gold difluoride in Pbca
functional: r²SCAN+rVV10
remark: doubtful
DOS near EF (about ±0.4 eV): 0.372 states/eV per atom
maximum zone-centre vibrational frequency of the computational cell: 500.1 cm^-1

Mo3 S5 Se3 Ta1 in Pm
functional: GFN1-xTB (tight binding)
DOS near EF (about ±0.4 eV): 0.286 states/eV per atom

ZrCo6Ge6 in P6/mmm, -1.5% biaxial strain in the (0001) plane
functional: DFT-PBE
DOS near EF (about ±0.4 eV): 0.756 states/eV per atom
strain-induced change in total energy: 6.523 meV atom⁻¹
⟨σ∥⟩ (tension positive): -5.252 GPa

Ni7Al2Ga2 in P-6m2, -3% biaxial strain in the (0001) plane
functional: DFT (LDA)
DOS near EF (about ±0.4 eV): 0.571 states/eV per atom

NbSTe in F-43m
functional: DFT-PBE
DOS near EF (about ±0.4 eV): 0.693 states/eV per atom

HfW3C2 (hafnium tungsten carbide) in P6_3/mmc, (0001)-plane biaxial strain: +2%, cell clamped out of plane
functional: DFT-PBEsol
DOS near EF (about ±0.4 eV): 0.772 states/eV per atom
strain-induced change in total energy: 18.70 meV atom⁻¹
⟨σ∥⟩ (tension positive): 11.02 GPa

Ge3 Si3 V10 in P-62m
functional: DFT-PBE
DOS near EF (about ±0.4 eV): 0.826 states/eV per atom

Co4 Ge1 Si3 in P2_1
functional: DFT-PBE
DOS near EF (about ±0.4 eV): 0.399 states/eV per atom

LiCo2 intermetallic in P6_3/mmc, spin polarisation off
functional: DFT-PBE
remark: doubtful
DOS near EF (about ±0.4 eV): 1.581 states/eV per atom

Co8Si3Ge in Pm, no spin
functional: DFT-PBE
DOS near EF (about ±0.4 eV): 1.039 states/eV per atom

Y2Fe5Ni5 intermetallic in Amm2, +1% isotropic strain within the (001) plane
functional: DFT-PBE
DOS near EF (about ±0.4 eV): 0.989 states/eV per atom
spin polarisation near the Fermi level: -48.79 %
maximum spin magnetic moment on a single atom: 2.463 μB
strain-induced change in total energy: 1.965 meV atom⁻¹
⟨σ∥⟩ (tension positive): 2.247 GPa

HfZrN2 (hafnium zirconium nitride) in P-3m1, P-3m1 ordering, 12% unlike pairs
functional: DFT-PBEsol
DOS near EF (about ±0.4 eV): 0.266 states/eV per atom

NbWSSe3 in P3m1
functional: DFT (LDA)
DOS near EF (about ±0.4 eV): 0.419 states/eV per atom

WMo6C7 in Cm, +2% biaxial strain in the (100) plane
functional: revPBE
DOS near EF (about ±0.4 eV): 0.237 states/eV per atom

HfTi5C3N3 in Pm, +3% shear strain between [001] and [010]
functional: DFT-PBE
DOS near EF (about ±0.4 eV): 0.319 states/eV per atom
strain-induced change in total energy: 5.565 meV atom⁻¹
shear component of the stress tensor: 5.766 GPa

Ta3AlC2 (tantalum aluminum carbide) in P6_3/mmc, (0001)-plane biaxial strain: +2%, cell clamped out of plane
functional: DFT-PBE
DOS near EF (about ±0.4 eV): 0.262 states/eV per atom
strain-induced change in total energy: 18.02 meV atom⁻¹
⟨σ∥⟩ (tension positive): 10.10 GPa

spinel cobalt orthosilicate, -0.5% isotropic strain within the (001) plane
functional: DFT-PBE
DOS near EF (about ±0.4 eV): 0.593 states/eV per atom
spin polarisation near the Fermi level: -97.78 %
maximum spin magnetic moment on a single atom: 2.592 μB
strain-induced change in total energy: 0.557 meV atom⁻¹
⟨σ∥⟩ (tension positive): -1.622 GPa
measured: unstrained Co2SiO4 (Pnma): ordered moment 3.35 μB (single crystal, for Co, 2.5 K, Co2 (4c) site, neutron diffraction)

Ni7AuIn4 intermetallic in P-6m2, 8 GPa
functional: DFT (LDA)
DOS near EF (about ±0.4 eV): 0.632 states/eV per atom

Co3NiSi8 in R-3m, +1% biaxial strain in the (0001) plane
functional: PW91
DOS near EF (about ±0.4 eV): 0.287 states/eV per atom

Ge1 Si3 Ta1 Ti1 in C222
functional: r²SCAN+rVV10
DOS near EF (about ±0.4 eV): 0.276 states/eV per atom

NbTaSi2 (niobium tantalum silicide) in Pmm2, 2.5 GPa
functional: r²SCAN+SOC
DOS near EF (about ±0.4 eV): 0.435 states/eV per atom

HfWO4 (hafnium tungsten oxide) in P2_1/c, under uniaxial strain of +1% in the [010] direction
functional: DFT-PBE
DOS near EF (about ±0.4 eV): 0.561 states/eV per atom
strain-induced change in total energy: 0.379 meV atom⁻¹
uniaxial tensile stress (negative in compression): 1.187 GPa

lithium iron nitride in Ibam, under uniaxial strain of -1% in the [010] direction
functional: DFT-PBEsol
DOS near EF (about ±0.4 eV): 0.380 states/eV per atom
spin polarisation near the Fermi level: -29.22 %
maximum spin magnetic moment on a single atom: 0.542 μB
strain-induced change in total energy: 0.838 meV atom⁻¹
uniaxial tensile stress (negative in compression): -2.465 GPa

C9 Si6 Sn1 in P3m1
functional: GFN1-xTB (tight binding)
DOS near EF (about ±0.4 eV): 0.141 states/eV per atom